Relaxed structures from a DFT study of a neutral N atom on As's site in clean GaAs(111)B-2×2

They can include metastable forms and reference structures, such as a clean host or a free molecule. Learned potentials proposed many of the starting structures, and made any amorphous part.

A slab (As71Ga60H18N), relaxed in r2SCAN+rVV10 with the first 45 atoms held:
150
Lattice="13.834 0 0 6.917 11.9806 0 0 0 32.5" pbc="T T F"
H 12.394 0.087 6
H 0.795 1.204 6
H 7.562 2.704 6
H 5.477 4.08 6
H 7.712 5.197 6
H 14.479 6.697 6
H 12.394 8.073 6
H 14.628 9.191 6
H 7.562 10.691 6
As 0 0 6.51
As 6.917 3.994 6.51
As 13.834 7.987 6.51
H 6.917 0 7.4
H 3.458 1.997 7.4
H 10.375 1.997 7.4
H 13.834 3.994 7.4
H 3.459 5.99 7.4
H 10.376 5.99 7.4
H 6.917 7.987 7.4
H 10.376 9.984 7.4
H 17.293 9.984 7.4
Ga 0 0 8.97
Ga 6.917 0 8.97
Ga 3.458 1.997 8.97
Ga 10.375 1.997 8.97
Ga 6.917 3.994 8.97
Ga 13.834 3.994 8.97
Ga 3.459 5.99 8.97
Ga 10.376 5.99 8.97
Ga 6.917 7.987 8.97
Ga 13.834 7.987 8.97
Ga 10.376 9.984 8.97
Ga 17.293 9.984 8.97
As 2.306 0 9.785
As 9.223 0 9.785
As 5.764 1.997 9.785
As 12.681 1.997 9.785
As 2.306 3.994 9.785
As 9.223 3.994 9.785
As 5.764 5.99 9.785
As 12.681 5.99 9.785
As 9.223 7.987 9.785
As 16.14 7.987 9.785
As 5.764 9.984 9.785
As 12.681 9.984 9.785
Ga 2.281 -0.001 12.243
Ga 9.215 0.001 12.204
Ga 5.78 2.011 12.231
Ga 12.698 1.982 12.229
Ga 9.198 3.994 12.242
Ga 16.129 3.994 12.204
Ga 5.78 5.977 12.23
Ga 12.7 6.006 12.231
Ga 9.214 7.989 12.204
Ga 16.116 7.987 12.243
Ga 5.783 9.996 12.23
Ga 12.7 9.971 12.23
As 4.615 -0.001 13.019
As 4.601 3.994 13.009
As 11.532 3.994 13.015
As 4.616 7.987 13.021
As 11.522 7.989 13.009
As 18.439 11.977 13.007
As 8.073 1.987 13.067
As 14.989 2.005 13.067
As 8.072 6.002 13.066
As 14.991 5.98 13.071
As 8.073 9.974 13.073
As 14.992 9.994 13.067
Ga 4.607 3.994 15.429
Ga 11.531 7.992 15.429
Ga 18.45 11.974 15.426
Ga 8.066 1.989 15.516
Ga 14.979 2.002 15.514
Ga 11.538 3.994 15.481
Ga 8.064 6.001 15.513
Ga 14.985 5.983 15.521
Ga 4.621 7.988 15.49
Ga 8.065 9.977 15.524
Ga 14.987 9.993 15.514
Ga 11.537 11.979 15.487
As 13.806 0 16.296
As 3.47 2.014 16.274
As 10.397 1.97 16.267
As 6.887 3.996 16.278
As 3.478 5.972 16.288
As 10.392 6.013 16.268
As 13.812 7.991 16.283
As 10.391 9.963 16.288
As 17.31 10.004 16.287
As 6.915 -0.001 16.364
As 13.829 3.991 16.364
As 6.913 7.987 16.372
Ga 13.771 0.005 18.739
Ga 10.418 1.932 18.705
Ga 3.483 2.042 18.713
Ga 6.851 3.995 18.714
Ga 3.499 5.943 18.732
Ga 10.411 6.045 18.707
Ga 13.782 7.993 18.719
Ga 10.403 9.93 18.732
Ga 17.323 10.038 18.732
Ga 6.915 0.001 18.834
Ga 13.831 3.994 18.833
Ga 6.915 7.986 18.844
As 9.23 3.982 19.244
As 16.145 7.989 19.32
As 9.22 11.978 19.32
As 5.75 2.008 19.629
As 2.319 3.993 19.638
As 12.68 6.008 19.628
As 12.677 9.973 19.648
As 9.233 0.007 19.658
As 12.671 1.993 19.668
As 5.769 5.977 19.671
As 9.234 7.977 19.661
As 19.592 9.995 19.66
Ga 9.238 3.969 21.588
Ga 2.301 0.002 21.686
Ga 16.142 7.994 21.686
Ga 5.689 2.16 22.105
Ga 2.488 3.996 22.125
Ga 12.578 6.137 22.104
Ga 12.587 9.828 22.132
Ga 19.508 10.142 22.147
Ga 9.414 0.02 22.156
Ga 12.569 1.842 22.163
Ga 5.674 5.818 22.168
Ga 9.418 7.978 22.16
As 4.525 0.008 22.682
As 1.188 1.927 22.693
As 8.11 2.113 22.702
As 11.408 4.018 22.705
As 8.141 5.868 22.661
As 15.024 6.069 22.678
As 18.357 7.983 22.707
As 15.031 9.919 22.693
As 8.119 10.058 22.704
As 4.605 3.97 23.306
As 11.549 7.978 23.306
As 18.447 11.975 23.33
N 8.546 5.167 24.383
As 8.18 3.351 24.87
As 10.302 4.577 24.871
As 3.75 0.015 25.002
As 1.6 1.254 25.01
As 15.404 6.743 25
As 17.556 7.982 25.02
As 15.407 9.225 25.01
As 8.518 10.751 25.018

A slab (As71Ga60H18N), relaxed in r2SCAN+rVV10 with the first 45 atoms held:
150
Lattice="13.834 0 0 6.917 11.9806 0 0 0 32.5" pbc="T T F"
H 12.394 0.087 6
H 0.795 1.204 6
H 7.562 2.704 6
H 5.477 4.08 6
H 7.712 5.197 6
H 14.479 6.697 6
H 12.394 8.073 6
H 14.628 9.191 6
H 7.562 10.691 6
As 0 0 6.51
As 6.917 3.994 6.51
As 13.834 7.987 6.51
H 6.917 0 7.4
H 3.458 1.997 7.4
H 10.375 1.997 7.4
H 13.834 3.994 7.4
H 3.459 5.99 7.4
H 10.376 5.99 7.4
H 6.917 7.987 7.4
H 10.376 9.984 7.4
H 17.293 9.984 7.4
Ga 0 0 8.97
Ga 6.917 0 8.97
Ga 3.458 1.997 8.97
Ga 10.375 1.997 8.97
Ga 6.917 3.994 8.97
Ga 13.834 3.994 8.97
Ga 3.459 5.99 8.97
Ga 10.376 5.99 8.97
Ga 6.917 7.987 8.97
Ga 13.834 7.987 8.97
Ga 10.376 9.984 8.97
Ga 17.293 9.984 8.97
As 2.306 0 9.785
As 9.223 0 9.785
As 5.764 1.997 9.785
As 12.681 1.997 9.785
As 2.306 3.994 9.785
As 9.223 3.994 9.785
As 5.764 5.99 9.785
As 12.681 5.99 9.785
As 9.223 7.987 9.785
As 16.14 7.987 9.785
As 5.764 9.984 9.785
As 12.681 9.984 9.785
Ga 2.283 0.003 12.241
Ga 5.781 2.01 12.233
Ga 12.699 1.979 12.229
Ga 9.2 3.991 12.241
Ga 16.128 3.994 12.203
Ga 5.778 5.976 12.229
Ga 12.701 6.005 12.233
Ga 9.216 7.99 12.204
Ga 16.112 7.987 12.241
Ga 5.779 10.003 12.234
Ga 12.7 9.972 12.229
Ga 16.134 11.979 12.203
As 11.518 0.004 13.024
As 4.599 3.993 13.009
As 11.534 3.989 13.015
As 11.524 7.991 13.009
As 18.444 7.988 13.013
As 11.531 11.978 13.023
As 8.076 1.983 13.067
As 14.989 2.006 13.068
As 8.073 6 13.056
As 14.993 5.98 13.075
As 8.075 9.979 13.065
As 14.991 9.994 13.068
Ga 4.601 3.991 15.428
Ga 11.536 7.994 15.428
Ga 11.523 0.01 15.451
Ga 8.07 1.981 15.514
Ga 14.982 2.002 15.516
Ga 11.543 3.986 15.48
Ga 8.066 5.998 15.5
Ga 14.992 5.982 15.527
Ga 18.445 7.99 15.478
Ga 8.068 9.986 15.512
Ga 14.985 9.991 15.516
Ga 11.535 11.972 15.493
As 10.398 6.008 16.243
As 13.806 0.004 16.297
As 3.47 2.008 16.281
As 10.385 1.99 16.312
As 6.888 3.987 16.252
As 3.485 5.971 16.3
As 6.909 7.993 16.327
As 13.816 7.988 16.29
As 10.387 9.956 16.3
As 17.306 10.006 16.287
As 13.834 3.991 16.366
As 13.829 11.975 16.367
Ga 13.77 -0.001 18.739
Ga 3.487 2.032 18.722
Ga 6.856 3.985 18.677
Ga 10.417 6.036 18.671
Ga 13.788 7.984 18.728
Ga 17.328 10.036 18.732
Ga 10.395 1.971 18.769
Ga 13.839 3.997 18.837
Ga 3.504 5.939 18.752
Ga 6.909 7.997 18.78
Ga 10.404 9.922 18.752
Ga 13.824 11.976 18.838
As 9.2 4.035 19.311
As 16.154 7.986 19.332
As 9.217 11.968 19.332
As 5.755 2.005 19.632
As 5.81 5.981 19.618
As 12.679 6.003 19.632
As 9.209 7.943 19.609
As 9.227 0.006 19.656
As 12.675 1.998 19.666
As 2.33 3.984 19.651
As 12.678 9.959 19.661
As 19.594 9.991 19.653
Ga 9.076 4.25 21.672
Ga 16.21 7.963 21.701
Ga 9.21 11.909 21.701
Ga 9.4 0.03 22.146
Ga 5.681 2.141 22.117
Ga 2.578 4.013 22.137
Ga 6.053 5.807 22.082
Ga 12.598 6.133 22.117
Ga 9.238 7.645 22.076
Ga 12.528 9.758 22.144
Ga 12.567 1.86 22.153
Ga 19.512 10.133 22.151
N 8.151 5.853 22.481
As 8.109 2.191 22.642
As 11.342 4.057 22.645
As 1.223 1.906 22.7
As 15.056 6.054 22.696
As 4.641 7.921 22.675
As 8.113 9.925 22.672
As 15.031 9.879 22.7
As 11.439 11.953 22.7
As 11.526 0.002 23.317
As 4.76 4.055 23.266
As 11.399 7.888 23.265
As 8.299 5.594 24.398
As 8.284 3.133 24.89
As 10.436 4.375 24.892
As 1.565 1.151 25.011
As 15.488 6.72 25.014
As 17.654 7.941 24.988
As 15.512 9.204 25.012
As 8.504 10.645 24.987
As 10.644 11.91 25.016

A slab (As71Ga60H18N), relaxed in r2SCAN+rVV10 with the first 45 atoms held:
150
Lattice="13.834 0 0 6.917 11.9806 0 0 0 32.5" pbc="T T F"
H 12.394 0.087 6
H 0.795 1.204 6
H 7.562 2.704 6
H 5.477 4.08 6
H 7.712 5.197 6
H 14.479 6.697 6
H 12.394 8.073 6
H 14.628 9.191 6
H 7.562 10.691 6
As 0 0 6.51
As 6.917 3.994 6.51
As 13.834 7.987 6.51
H 6.917 0 7.4
H 3.458 1.997 7.4
H 10.375 1.997 7.4
H 13.834 3.994 7.4
H 3.459 5.99 7.4
H 10.376 5.99 7.4
H 6.917 7.987 7.4
H 10.376 9.984 7.4
H 17.293 9.984 7.4
Ga 0 0 8.97
Ga 6.917 0 8.97
Ga 3.458 1.997 8.97
Ga 10.375 1.997 8.97
Ga 6.917 3.994 8.97
Ga 13.834 3.994 8.97
Ga 3.459 5.99 8.97
Ga 10.376 5.99 8.97
Ga 6.917 7.987 8.97
Ga 13.834 7.987 8.97
Ga 10.376 9.984 8.97
Ga 17.293 9.984 8.97
As 2.306 0 9.785
As 9.223 0 9.785
As 5.764 1.997 9.785
As 12.681 1.997 9.785
As 2.306 3.994 9.785
As 9.223 3.994 9.785
As 5.764 5.99 9.785
As 12.681 5.99 9.785
As 9.223 7.987 9.785
As 16.14 7.987 9.785
As 5.764 9.984 9.785
As 12.681 9.984 9.785
Ga 2.281 0 12.242
Ga 5.782 2.011 12.23
Ga 12.696 1.982 12.23
Ga 9.198 3.994 12.242
Ga 16.129 3.994 12.204
Ga 5.783 5.978 12.23
Ga 12.696 6.006 12.23
Ga 9.216 7.989 12.204
Ga 16.115 7.987 12.242
Ga 5.782 10.001 12.23
Ga 12.699 9.967 12.23
Ga 16.133 11.979 12.204
As 11.52 0 13.018
As 4.604 3.994 13.006
As 11.531 3.994 13.018
As 4.616 7.99 13.014
As 11.521 7.987 13.018
As 11.533 11.978 13.014
As 8.075 1.985 13.066
As 14.987 2.006 13.066
As 8.075 6.002 13.066
As 14.987 5.981 13.066
As 8.073 9.975 13.07
As 14.99 9.993 13.07
Ga 11.529 0 15.441
Ga 4.612 3.994 15.425
Ga 11.529 7.987 15.441
Ga 8.07 1.987 15.514
Ga 14.979 2.002 15.513
Ga 11.537 3.994 15.485
Ga 8.07 6 15.513
Ga 14.979 5.985 15.514
Ga 4.621 7.992 15.479
Ga 8.066 9.977 15.519
Ga 14.983 9.991 15.519
Ga 11.538 11.976 15.479
As 3.473 2.011 16.261
As 10.393 1.98 16.288
As 6.895 3.993 16.271
As 3.473 5.976 16.261
As 10.393 6.007 16.287
As 13.809 7.989 16.297
As 10.39 9.965 16.287
As 17.307 10.002 16.287
As 20.726 11.979 16.297
As 6.912 0 16.361
As 13.83 3.993 16.361
As 6.912 7.986 16.36
Ga 10.407 1.956 18.732
Ga 3.494 2.05 18.696
Ga 6.852 3.994 18.703
Ga 3.494 5.937 18.696
Ga 10.407 6.032 18.732
Ga 13.781 7.99 18.739
Ga 10.403 9.94 18.732
Ga 17.32 10.028 18.732
Ga 20.698 11.978 18.739
Ga 6.912 0.004 18.83
Ga 13.837 3.994 18.83
Ga 6.912 7.983 18.829
As 2.312 0.009 19.328
As 9.213 3.994 19.328
As 16.146 7.978 19.327
As 9.23 0.005 19.64
As 5.756 2.012 19.631
As 2.326 3.993 19.621
As 5.756 5.975 19.63
As 9.23 7.982 19.64
As 12.683 1.989 19.651
As 12.683 5.997 19.651
As 12.675 9.981 19.651
As 19.592 9.986 19.65
Ga 2.319 0.022 21.697
Ga 9.199 3.994 21.697
Ga 16.153 7.967 21.697
Ga 9.371 0.03 22.128
Ga 12.634 1.854 22.135
Ga 5.545 2.378 22.102
Ga 2.746 3.994 22.096
Ga 5.544 5.61 22.102
Ga 12.635 6.133 22.135
Ga 9.371 7.956 22.128
Ga 12.58 9.872 22.135
Ga 19.498 10.096 22.135
N 4.611 3.994 22.477
As 4.531 0.106 22.716
As 1.285 1.98 22.713
As 8.019 2.12 22.712
As 11.433 3.993 22.692
As 8.019 5.868 22.712
As 15.12 6.007 22.712
As 18.365 7.881 22.715
As 15.035 9.901 22.689
As 8.119 10.066 22.688
As 11.527 -0.001 23.285
As 11.527 7.987 23.285
As 1.587 1.24 25.028
As 8.507 2.753 25.028
As 10.657 3.994 25.009
As 8.507 5.236 25.028
As 15.422 6.746 25.028
As 17.572 7.987 25.03
As 15.423 9.229 25.006
As 8.505 10.737 25.006
As 10.654 11.979 25.03

A slab (As71Ga60H18N), relaxed in r2SCAN+rVV10 with the first 45 atoms held:
150
Lattice="13.834 0 0 6.917 11.9806 0 0 0 32.5" pbc="T T F"
H 12.394 0.087 6
H 0.795 1.204 6
H 7.562 2.704 6
H 5.477 4.08 6
H 7.712 5.197 6
H 14.479 6.697 6
H 12.394 8.073 6
H 14.628 9.191 6
H 7.562 10.691 6
As 0 0 6.51
As 6.917 3.994 6.51
As 13.834 7.987 6.51
H 6.917 0 7.4
H 3.458 1.997 7.4
H 10.375 1.997 7.4
H 13.834 3.994 7.4
H 3.459 5.99 7.4
H 10.376 5.99 7.4
H 6.917 7.987 7.4
H 10.376 9.984 7.4
H 17.293 9.984 7.4
Ga 0 0 8.97
Ga 6.917 0 8.97
Ga 3.458 1.997 8.97
Ga 10.375 1.997 8.97
Ga 6.917 3.994 8.97
Ga 13.834 3.994 8.97
Ga 3.459 5.99 8.97
Ga 10.376 5.99 8.97
Ga 6.917 7.987 8.97
Ga 13.834 7.987 8.97
Ga 10.376 9.984 8.97
Ga 17.293 9.984 8.97
As 2.306 0 9.785
As 9.223 0 9.785
As 5.764 1.997 9.785
As 12.681 1.997 9.785
As 2.306 3.994 9.785
As 9.223 3.994 9.785
As 5.764 5.99 9.785
As 12.681 5.99 9.785
As 9.223 7.987 9.785
As 16.14 7.987 9.785
As 5.764 9.984 9.785
As 12.681 9.984 9.785
Ga 2.281 0 12.239
Ga 9.215 -0.001 12.203
Ga 5.78 2.012 12.228
Ga 12.699 1.982 12.228
Ga 2.316 3.994 12.211
Ga 9.197 3.994 12.237
Ga 5.78 5.976 12.228
Ga 12.699 6.006 12.228
Ga 9.215 7.989 12.203
Ga 16.114 7.987 12.239
Ga 12.688 9.953 12.237
Ga 19.605 10.016 12.237
As 11.508 0.021 13.046
As 4.627 3.994 13.046
As 11.533 3.994 13
As 4.615 7.992 13.006
As 11.509 7.966 13.046
As 11.532 11.976 13.006
As 1.16 2.009 13.058
As 8.072 1.985 13.052
As 8.072 6.002 13.052
As 14.994 5.978 13.058
As 8.068 9.976 13.058
As 14.985 9.991 13.058
Ga 11.507 0.038 15.484
Ga 8.068 1.994 15.491
Ga 14.986 2.014 15.503
Ga 4.655 3.994 15.484
Ga 11.531 3.994 15.456
Ga 8.068 5.994 15.491
Ga 14.986 5.973 15.503
Ga 11.507 7.949 15.484
Ga 4.627 7.995 15.468
Ga 8.056 9.975 15.503
Ga 14.973 9.994 15.503
Ga 11.544 11.973 15.468
As 6.914 0.003 16.348
As 13.809 0.009 16.27
As 3.482 2.01 16.26
As 10.355 2.042 16.333
As 6.964 3.993 16.342
As 13.825 3.993 16.348
As 10.355 5.945 16.333
As 3.482 5.977 16.261
As 6.914 7.984 16.348
As 13.809 7.978 16.27
As 10.384 9.961 16.261
As 17.301 10.006 16.26
Ga 13.738 0.037 18.699
Ga 3.541 2.057 18.693
Ga 3.541 5.93 18.693
Ga 13.739 7.95 18.699
Ga 10.393 9.887 18.693
Ga 17.31 10.082 18.693
Ga 10.214 2.284 18.788
Ga 7.245 3.994 18.793
Ga 13.84 3.994 18.82
Ga 10.214 5.704 18.788
Ga 6.909 7.995 18.82
Ga 13.826 11.973 18.82
As 2.306 0 19.282
As 16.141 7.987 19.282
N 9.224 3.994 19.35
As 9.236 0.104 19.581
As 12.584 2.037 19.591
As 5.848 2.06 19.59
As 2.336 3.993 19.611
As 5.849 5.927 19.591
As 12.585 5.949 19.591
As 9.236 7.883 19.581
As 12.667 9.958 19.622
As 19.584 10.009 19.622
Ga 9.224 3.994 21.325
Ga 2.306 0.001 21.647
Ga 16.14 7.989 21.647
Ga 9.409 0.001 22.052
Ga 12.588 1.836 22.059
Ga 5.672 2.157 22.058
Ga 2.503 3.994 22.098
Ga 5.671 5.83 22.059
Ga 12.589 6.151 22.059
Ga 9.409 7.987 22.052
Ga 12.582 9.814 22.106
Ga 19.5 10.154 22.106
As 8.13 2.1 22.49
As 11.41 3.994 22.494
As 8.129 5.888 22.491
As 4.528 0.003 22.648
As 1.192 1.924 22.645
As 15.027 6.064 22.644
As 18.362 7.984 22.648
As 15.031 9.914 22.645
As 8.115 10.055 22.645
As 11.515 0.019 23.258
As 4.633 3.993 23.257
As 11.515 7.966 23.257
As 8.506 2.754 24.795
As 10.652 3.994 24.797
As 8.506 5.234 24.795
As 3.739 0.013 24.966
As 1.576 1.233 24.963
As 15.411 6.752 24.963
As 17.574 7.972 24.966
As 15.436 9.236 24.964
As 8.519 10.73 24.964

A slab (As71Ga60H18N), relaxed in r2SCAN+rVV10 with the first 45 atoms held:
150
Lattice="13.834 0 0 6.917 11.9806 0 0 0 32.5" pbc="T T F"
H 12.394 0.087 6
H 0.795 1.204 6
H 7.562 2.704 6
H 5.477 4.08 6
H 7.712 5.197 6
H 14.479 6.697 6
H 12.394 8.073 6
H 14.628 9.191 6
H 7.562 10.691 6
As 0 0 6.51
As 6.917 3.994 6.51
As 13.834 7.987 6.51
H 6.917 0 7.4
H 3.458 1.997 7.4
H 10.375 1.997 7.4
H 13.834 3.994 7.4
H 3.459 5.99 7.4
H 10.376 5.99 7.4
H 6.917 7.987 7.4
H 10.376 9.984 7.4
H 17.293 9.984 7.4
Ga 0 0 8.97
Ga 6.917 0 8.97
Ga 3.458 1.997 8.97
Ga 10.375 1.997 8.97
Ga 6.917 3.994 8.97
Ga 13.834 3.994 8.97
Ga 3.459 5.99 8.97
Ga 10.376 5.99 8.97
Ga 6.917 7.987 8.97
Ga 13.834 7.987 8.97
Ga 10.376 9.984 8.97
Ga 17.293 9.984 8.97
As 2.306 0 9.785
As 9.223 0 9.785
As 5.764 1.997 9.785
As 12.681 1.997 9.785
As 2.306 3.994 9.785
As 9.223 3.994 9.785
As 5.764 5.99 9.785
As 12.681 5.99 9.785
As 9.223 7.987 9.785
As 16.14 7.987 9.785
As 5.764 9.984 9.785
As 12.681 9.984 9.785
Ga 9.208 0.013 12.21
Ga 5.782 2.01 12.229
Ga 12.698 1.982 12.227
Ga 9.199 3.993 12.241
Ga 16.13 3.994 12.203
Ga 5.782 5.976 12.225
Ga 12.713 6.006 12.236
Ga 9.214 7.989 12.203
Ga 16.115 7.987 12.241
Ga 5.782 9.999 12.229
Ga 12.699 9.969 12.227
Ga 9.191 11.968 12.248
As 11.518 0.002 13.005
As 4.603 3.993 12.997
As 11.536 3.995 13.008
As 4.615 7.987 13.003
As 11.524 7.986 13.005
As 11.53 11.977 13.009
As 1.155 2.002 13.061
As 8.064 2.003 13.094
As 8.074 6 13.055
As 15.008 5.981 13.094
As 8.064 9.958 13.095
As 14.991 9.997 13.06
Ga 4.616 4 15.409
Ga 11.531 7.981 15.423
Ga 18.44 11.978 15.423
Ga 14.985 1.997 15.506
Ga 11.538 4.002 15.471
Ga 8.057 5.996 15.495
Ga 4.626 7.978 15.461
Ga 14.991 9.995 15.505
Ga 11.531 11.979 15.472
Ga 8.049 2.018 15.558
Ga 15.017 5.983 15.558
Ga 8.05 9.948 15.561
As 6.908 0 16.347
As 3.477 2.017 16.256
As 10.392 1.986 16.265
As 6.861 4.04 16.334
As 13.834 3.989 16.347
As 3.532 5.97 16.325
As 10.387 6.009 16.265
As 13.815 7.99 16.274
As 10.391 9.957 16.273
As 17.314 9.997 16.264
As 20.719 11.975 16.281
As 6.883 7.935 16.406
Ga 3.49 2.041 18.694
Ga 10.374 1.98 18.699
Ga 10.41 6.035 18.707
Ga 13.821 7.973 18.706
Ga 10.369 9.901 18.711
Ga 17.323 10.031 18.706
Ga 20.683 11.928 18.716
Ga 6.906 0.047 18.808
Ga 13.877 4.008 18.808
Ga 6.696 4.288 18.794
Ga 3.826 5.948 18.788
Ga 6.736 7.675 18.894
As 9.136 4.04 19.258
As 16.226 7.934 19.258
As 9.22 11.974 19.298
N 5.752 5.968 19.503
As 9.234 0.006 19.616
As 12.676 1.988 19.633
As 5.76 2.104 19.592
As 2.403 4.041 19.582
As 12.685 6 19.626
As 9.145 7.932 19.602
As 5.759 9.885 19.611
As 12.679 9.974 19.634
Ga 9.251 3.994 21.614
Ga 5.686 5.857 21.565
Ga 16.127 8.012 21.615
Ga 2.309 0.004 21.664
Ga 9.416 0.002 22.102
Ga 12.589 1.844 22.125
Ga 5.671 2.17 22.058
Ga 2.505 3.998 22.051
Ga 12.589 6.157 22.109
Ga 9.413 7.984 22.071
Ga 12.595 9.828 22.125
Ga 19.505 10.146 22.078
As 8.069 5.927 22.481
As 18.392 7.954 22.482
As 8.113 2.079 22.618
As 15.041 6.067 22.618
As 4.532 0.019 22.664
As 1.21 1.938 22.662
As 11.43 4.01 22.684
As 15.051 9.907 22.683
As 8.116 10.059 22.658
As 4.706 4.157 23.032
As 11.516 7.988 23.276
As 18.453 11.97 23.276
As 8.299 5.276 24.832
As 17.715 7.825 24.833
As 8.412 2.804 24.927
As 15.517 6.689 24.927
As 3.747 0.013 24.98
As 1.597 1.255 24.978
As 10.511 4.124 24.961
As 15.612 9.167 24.96
As 8.513 10.751 24.973

A slab (As71Ga60H18N), relaxed in r2SCAN+rVV10 with the first 45 atoms held:
150
Lattice="13.834 0 0 6.917 11.9806 0 0 0 32.5" pbc="T T F"
H 12.394 0.087 6
H 0.795 1.204 6
H 7.562 2.704 6
H 5.477 4.08 6
H 7.712 5.197 6
H 14.479 6.697 6
H 12.394 8.073 6
H 14.628 9.191 6
H 7.562 10.691 6
As 0 0 6.51
As 6.917 3.994 6.51
As 13.834 7.987 6.51
H 6.917 0 7.4
H 3.458 1.997 7.4
H 10.375 1.997 7.4
H 13.834 3.994 7.4
H 3.459 5.99 7.4
H 10.376 5.99 7.4
H 6.917 7.987 7.4
H 10.376 9.984 7.4
H 17.293 9.984 7.4
Ga 0 0 8.97
Ga 6.917 0 8.97
Ga 3.458 1.997 8.97
Ga 10.375 1.997 8.97
Ga 6.917 3.994 8.97
Ga 13.834 3.994 8.97
Ga 3.459 5.99 8.97
Ga 10.376 5.99 8.97
Ga 6.917 7.987 8.97
Ga 13.834 7.987 8.97
Ga 10.376 9.984 8.97
Ga 17.293 9.984 8.97
As 2.306 0 9.785
As 9.223 0 9.785
As 5.764 1.997 9.785
As 12.681 1.997 9.785
As 2.306 3.994 9.785
As 9.223 3.994 9.785
As 5.764 5.99 9.785
As 12.681 5.99 9.785
As 9.223 7.987 9.785
As 16.14 7.987 9.785
As 5.764 9.984 9.785
As 12.681 9.984 9.785
Ga 9.196 0.031 12.223
Ga 5.786 2.024 12.22
Ga 12.701 1.991 12.225
Ga 2.338 3.994 12.226
Ga 9.185 3.994 12.231
Ga 5.786 5.964 12.22
Ga 12.701 5.997 12.225
Ga 9.196 7.957 12.223
Ga 16.12 7.995 12.237
Ga 5.772 9.998 12.225
Ga 12.689 9.971 12.225
Ga 9.204 11.973 12.237
As 4.618 0.005 13.004
As 11.514 0.01 12.991
As 1.167 2.007 13.047
As 11.526 3.994 13.004
As 15 5.98 13.047
As 4.618 7.982 13.004
As 11.514 7.978 12.991
As 8.067 9.964 13.049
As 14.984 10.003 13.049
As 8.043 2.036 13.123
As 4.664 3.993 13.083
As 8.043 5.951 13.122
Ga 11.483 0.04 15.404
Ga 11.484 7.948 15.404
Ga 1.202 2.023 15.485
Ga 4.975 3.994 15.532
Ga 11.539 3.994 15.469
Ga 15.036 5.965 15.485
Ga 4.618 7.989 15.468
Ga 8.053 9.919 15.489
Ga 14.97 10.05 15.488
Ga 11.535 11.979 15.468
Ga 7.887 2.298 15.595
Ga 7.887 5.689 15.594
As 13.805 -0.001 16.235
As 10.298 2.031 16.235
As 3.565 2.066 16.233
N 6.9 3.993 16.24
As 3.566 5.921 16.234
As 10.299 5.956 16.235
As 13.805 7.987 16.235
As 10.386 9.954 16.245
As 17.303 10.013 16.245
As 6.91 0.105 16.324
As 13.841 3.993 16.33
As 6.91 7.881 16.324
Ga 6.873 3.994 18.286
Ga 3.492 2.037 18.659
Ga 10.407 1.959 18.665
Ga 3.492 5.951 18.66
Ga 10.408 6.029 18.664
Ga 13.77 7.99 18.668
Ga 10.402 9.93 18.682
Ga 17.319 10.038 18.682
Ga 20.687 11.978 18.668
Ga 6.9 0.006 18.78
Ga 13.836 3.993 18.794
Ga 6.9 7.98 18.779
As 9.176 3.993 19.177
As 2.3 0 19.251
As 16.134 7.987 19.251
As 5.789 2.07 19.477
As 5.789 5.915 19.477
As 9.228 0.007 19.581
As 12.673 1.983 19.59
As 2.326 3.993 19.575
As 12.673 6.003 19.59
As 9.229 7.979 19.581
As 12.675 9.974 19.597
As 19.592 9.993 19.596
Ga 2.293 0.005 21.614
Ga 9.159 3.994 21.554
Ga 16.128 7.983 21.614
Ga 5.682 2.195 21.982
Ga 5.68 5.792 21.982
Ga 12.573 1.835 22.07
Ga 2.492 3.993 22.053
Ga 12.574 6.152 22.07
Ga 9.41 7.992 22.06
Ga 12.587 9.823 22.079
Ga 19.506 10.144 22.079
Ga 16.327 11.974 22.061
As 4.533 0.025 22.57
As 1.187 1.929 22.623
As 8.103 2.066 22.593
As 11.395 3.994 22.568
As 8.101 5.92 22.594
As 15.023 6.058 22.622
As 18.368 7.962 22.569
As 15.035 9.903 22.639
As 8.12 10.064 22.638
As 4.623 3.992 23.206
As 11.52 7.987 23.251
As 18.438 11.978 23.251
As 3.782 0.054 24.899
As 1.614 1.262 24.934
As 8.474 2.753 24.904
As 10.625 3.994 24.887
As 8.474 5.235 24.905
As 15.449 6.724 24.934
As 17.618 7.929 24.899
As 15.484 9.206 24.944
As 8.564 10.759 24.944
